Simulation summary

We ran AM05 on CdSr₂O₃ (space group Imm2) ((001)-plane biaxial strain: +2.4%) and found that its strain energy is 10.43 meV/atom and its avg. in-plane stress (+ = tension) is 4.257 GPa.

When GaInSc₂N₄ (space group P3m1) (+1.6% strain applied along the [0001] axis) is calculated with GGA-PBEsol, the strain energy is 0.926 meV/atom and the uniaxial stress (+ tensile, − compressive) is 1.571 GPa.

We ran GGA-PBEsol on beta-cristobalite-type germanium dioxide (space group I4̄2d) ((001)-plane biaxial strain: +1%) and found that its strain energy is 0.167 meV/atom and its avg. in-plane stress (+ = tension) is 0.312 GPa.

We ran r²SCAN on AgCsPo (space group P4/nmm) ((001)-plane biaxial strain: +2%) and found that its strain energy is 2.599 meV/atom and its avg. in-plane stress (+ = tension) is 0.558 GPa.

When AlGa₃BP₅ (space group R3m) ([112̄0] axis strained by -2.25%, remaining dimensions unchanged) is calculated with GGA-PBEsol, the strain energy is 5.037 meV/atom and the uniaxial stress (+ tensile, − compressive) is -3.965 GPa.

When W₂Se₃Te (space group P3m1) ((0001)-plane biaxial strain: -1.5%) is calculated with r2SCAN+rVV10, the strain energy is 6.906 meV/atom and the avg. in-plane stress (+ = tension) is -3.464 GPa.

We ran GFN1-xTB (tight binding) on rock-salt titanium nitride (space group Fm3̄m) (strained +2.4% in shear between [001] and [110]) and found that its strain energy is 1.698 meV/atom and its σ_shear is 2.435 GPa.

When AlBN₂ (space group P4̄m2) ((001)-plane biaxial strain: +1%) is calculated with PET-OMAD-S (machine-learned potential), the strain energy is 2.499 meV/atom and the avg. in-plane stress (+ = tension) is 4.857 GPa.

When Sb₂Se₂Te (space group R3m) (+1.2% strain applied along the [11̄00] axis) is calculated with LDA, the strain energy is 0.766 meV/atom and the uniaxial stress (+ tensile, − compressive) is 0.789 GPa.

We ran SevenNet-0+D3(BJ) (machine-learned potential) on CdBa₂TeO₆ (space group R3̄) ((0001)-plane biaxial strain: +2.4%) and found that its strain energy is 9.255 meV/atom and its avg. in-plane stress (+ = tension) is 4.091 GPa.

When BaS₂ (barium disulfide) (space group I4/mcm) ((001)-plane biaxial strain: +1.5%) is calculated with r²SCAN, the strain energy is 3.401 meV/atom and the avg. in-plane stress (+ = tension) is 1.384 GPa.

When pyrite-type SiN₂ ((001)-plane biaxial strain: -2.4%) is calculated with r²SCAN, the strain energy is 24.49 meV/atom and the avg. in-plane stress (+ = tension) is -23.66 GPa.

When Cd₄MgSe₅ (space group R3m) ((0001)-plane biaxial strain: -2.4%) is calculated with r2SCAN+D3(BJ)-ATM, the strain energy is 8.874 meV/atom and the avg. in-plane stress (+ = tension) is -2.141 GPa.

We ran GFN1-xTB (tight binding) on w-indium nitride (strained +4.5% in shear between [11̄00] and [0001]) and found that its strain energy is 2.527 meV/atom and its σ_shear is 1.031 GPa.

When GeSi₅ (space group Imm2) (+2% strain applied along the [001] axis) is calculated with Tersoff (force field), the strain energy is 2.457 meV/atom and the uniaxial stress (+ tensile, − compressive) is 1.944 GPa.

When Sr₂Ca₂SbBiO (space group I4mm) (+1% strain applied along the [001] axis) is calculated with BLYP, the strain energy is 0.432 meV/atom and the uniaxial stress (+ tensile, − compressive) is 0.497 GPa.

We ran r²SCAN on GaBP2 (space group P3m1) (+3% biaxial strain in the (0001) plane, other dimensions held) and found that its strain energy is 22.85 meV/atom and its avg. in-plane stress (+ = tension) is 7.239 GPa.

We ran r²SCAN on Al₅C₃N (space group P6₃mc) ((0001)-plane biaxial strain: -1%) and found that its strain energy is 3.282 meV/atom and its avg. in-plane stress (+ = tension) is -4.755 GPa.

We ran TM on AlGaNP (space group R3m) ((0001)-plane biaxial strain: -0.5%) and found that its strain energy is 0.534 meV/atom and its avg. in-plane stress (+ = tension) is -1.115 GPa.

We ran WC on RbAuC2 (space group P4/mmm) (-4.5% uniaxial strain along [001], other dimensions held) and found that its strain energy is 80.94 meV/atom and its uniaxial stress (+ tensile, − compressive) is -24.32 GPa.

When SnCu₄SiS₆ (space group Cm) ((001)-plane biaxial strain: -2.4%) is calculated with r²SCAN, the strain energy is 10.33 meV/atom and the avg. in-plane stress (+ = tension) is -3.752 GPa.

When In₂PAs (space group P3m1) ((0001)-plane biaxial strain: -2.4%) is calculated with r²SCAN, the strain energy is 13.72 meV/atom and the avg. in-plane stress (+ = tension) is -3.490 GPa.

When CsLaIn2I6 (space group R3) (-0.8% biaxial strain in the (0001) plane) is calculated with LDA, the strain energy is 0.275 meV/atom and the avg. in-plane stress (+ = tension) is -0.122 GPa.

When CdCN₂ (cadmium cyanamide) (space group I4̄2d) ((100)-plane biaxial strain: -0.75%) is calculated with PET-OMAD-S+D3(BJ) (machine-learned potential), the strain energy is 0.319 meV/atom and the avg. in-plane stress (+ = tension) is -0.410 GPa.